Calculated properties

| Formula | Space group | Theory | Lowest optical phonon at the zone centre (negative if imaginary) [cm⁻¹] |
|---|---|---|---|
| ordered InP0.5As0.375Sb0.125 | P3m1 | PBEsol | 21.24 |
| Cu2SnCl6 | R3 | r2SCAN+D3(BJ) | 65.07 |
| ordered AgInSe0.5S0.5Te | P1 | r2SCAN | 27.04 |
| InGaAlN3 | P63mc | PBEsol | 54.66 |